{"compound": "inverse spinel Al₂NiO₄", "space_group": "P4₁22, no. 91", "method": "r2SCAN+U", "calculated density [g/cm3]": 4.52, "energy relative to competing phases [meV per atom]": -15, "measured": "Al2NiO4 (cubic, Fd-3m): density = 4.45 g/cm³ (theoretical density)"}
{"compound": "AlMg₄NbRh₄", "space_group": "Cmmm, no. 65", "method": "DFT-r2SCAN", "magnetization M [μB/atom]": 0.00}
{"compound": "Li₂O₉Si₄", "space_group": "Ccc2, no. 37", "method": "DFT-r2SCAN", "mean atomic volume [Å³/atom]": 12.2}
{"compound": "CaBe2As2", "space_group": "P-3m1", "method": "r2SCANh", "mean atomic volume [Å³/atom]": 17.6}
{"compound": "KSe₂Y", "space_group": "R-3m, no. 166", "method": "DFT-HSE06", "calculated E_gap [eV]": 2.77}
{"compound": "Ir₂Nb₃OSn", "space_group": "Fd-3m, no. 227", "method": "DFT-r2SCAN", "bulk elastic modulus [GPa]": 228}
{"compound": "V46PbBi", "space_group": "P4/mmm", "method": "DFT-PBEsol", "mean atomic volume [Å³/atom]": 13.4}
{"compound": "wurtzite BP", "space_group": "P6₃mc, no. 186", "method": "HSE06 with spin-orbit coupling", "ΔEg (smallest vertical gap minus band gap, HSE06 with SOC) [eV]": 1.90, "spin–orbit lowering of the HSE06 gap Eg [eV]": 0.02}
{"compound": "CuHfKSe₃", "space_group": "Cmcm, no. 63", "method": "DFT-HSE06", "formation energy per atom [eV per atom]": -1.28}
{"compound": "La₇Ni₁₇", "space_group": "C2, no. 5", "method": "DFT-r2SCAN", "magnetization M [μB/atom]": 0.00}
{"compound": "GeSe₂Ta", "space_group": "P-6m2, no. 187", "method": "r2SCAN+rVV10", "mean atomic volume [Å³/atom]": 21.8}
{"compound": "Ag₂CdSe₄Sn", "space_group": "Pm, no. 6", "method": "r2SCAN+rVV10", "calculated E_gap [eV]": 0.00}
{"compound": "S₅SrY₅Zn", "space_group": "P4/nmm, no. 129", "method": "DFT-r2SCAN", "calculated density [g/cm3]": 4.62, "energy relative to competing phases [meV per atom]": 42, "cohesive energy [eV per atom]": 5.18, "total density of states (TDOS) at EF [per eV per atom]": 0.32}
{"compound": "InLa₂O₅Rb (100) surface", "space_group": "Pnma, no. 62", "method": "DFT-r2SCAN", "surface energy γ [J/m²]": 0.72}
{"compound": "CCa₃O₅", "space_group": "Pnma, no. 62", "method": "DFT-r2SCAN", "calculated minimum vertical gap between the valence and conduction bands [eV]": 5.46}
{"compound": "WCoSi", "space_group": "Ama2", "method": "DFT-r2SCAN", "calculated density [g/cm3]": 12.54, "energy relative to competing phases [meV per atom]": -67, "cohesive energy [eV per atom]": 6.17, "total density of states (TDOS) at EF [per eV per atom]": 0.22}
{"compound": "AgGa₂LiO₄", "space_group": "P-3m1, no. 164", "method": "DFT-r2SCAN", "magnetization M [μB/atom]": 0.00}
{"compound": "triclinic NiO₆V₂ (010) surface", "method": "the study of adsorption in HSE06+D4 (starting from r2SCAN's structures)", "ΔE_ads(CO) at the HSE06-D4 level [eV]": -0.17}
{"compound": "ordered Rb₀.₅Na₀.₅LuO₂", "space_group": "P6₃/mmc, no. 194", "method": "DFT-r2SCAN", "bulk elastic modulus [GPa]": 96}
{"compound": "B₉CaLi", "space_group": "C2/m, no. 12", "method": "DFT-r2SCAN", "mean atomic volume [Å³/atom]": 9.8}
{"compound": "CaHf₂MgN₄", "space_group": "P2/c, no. 13", "method": "DFT-r2SCAN", "shear modulus μ [GPa]": 144, "Young's modulus E [GPa]": 346}
{"compound": "Fe₄ScZr", "space_group": "F-43m, no. 216", "method": "DFT-r2SCAN", "site magnetic moment (max.) [μ_B]": 2.51, "saturation magnetic polarisation Js [T]": 0.92, "abs((N_↑ − N_↓)/(N_↑ + N_↓)) at EF [%]": 19, "ferromagnetic stabilization energy relative to the lowest competing magnetic order [meV per magnetic atom]": 177}
{"compound": "IrO₆Ta₂", "space_group": "P4₂/mnm, no. 136", "method": "DFT-r2SCAN", "mean atomic volume [Å³/atom]": 11.5}
{"compound": "AsCs₃S₄ (120) surface", "space_group": "Pnma, no. 62", "method": "r2SCAN+rVV10", "surface energy γ [J/m²]": 0.31}